Simulation summary

Compound & Space group & Functional & Remark & Formation energy per atom [eV/atom] \\
\hline
Hf3Sn2Se7Te3 & P3m1 & LDA & doubtful: it includes the strain energy of another functional's geometry & -0.8 \\
Au$_{5}$Mo & P$\bar{6}$2m & SevenNet-l3i5 (machine-learned potential) & - & 0.2 \\
Li$_{4}$OPb$_{2}$S$_{5}$ & Cm & GGA-PBEsol & - & -0.8 \\
FeCo2PtNi4 & Pmmm & HSE & - & -0.3 \\